Computed values

| Compound | Symmetry | Case | Theory | Calculated largest gap near E<sub>F</sub> [eV] | Calculated gap between the highest occupied and lowest unoccupied levels [eV] |
|---|---|---|---|---|---|
| tetragonal AsBa<sub>2</sub>F<sub>2</sub>SbZn<sub>2</sub> | P4mm | neutral vacancy on the zinc sublattice (VZn), calculated in a cell of 32 atoms | hybrid DFT (HSE06) | 0.708 | 0.000 |